DFT results

Task: estimate the r2SCAN meta-GGA result for Ni4Au2Sn7 (C2/m).
Answer: mean atomic volume 19.3 A^3/atom

Task: estimate the BEEF-vdW result for VMoGe4 (Cmme, orthorhombic).
Answer: mean atomic volume 15.2 A^3/atom

Q: What does vdW-DF-cx give for ordered Ba0.5Ca1.5PdO3 (C2, monoclinic)?
A: The mean atomic volume is 14.3 A^3/atom.

Q: What does MACE-MPA-0+D3(BJ) (machine-learned potential) give for Zr2Sn3S7Se3 (Cm, monoclinic)?
A: The mean atomic volume is 23.0 A^3/atom.

Task: estimate the HSE06 hybrid DFT result for ordered BeZnS0.5Te1.5 (Pmm2, orthorhombic).
Answer: mean atomic volume 23.2 A^3/atom

Q: What does r2SCAN meta-GGA give for PdAl3 (Pnma, orthorhombic)?
A: The mean atomic volume is 16.2 A^3/atom.

Q: What does DFT (PBEsol) give for Sn2PbGe2STe4 (P1)?
A: The mean atomic volume is 28.9 A^3/atom.

Q: What does PET-MAD-S 1.6+D3(BJ) (machine-learned potential) give for NaIrS2 (P-3m1, trigonal)?
A: The mean atomic volume is 17.5 A^3/atom.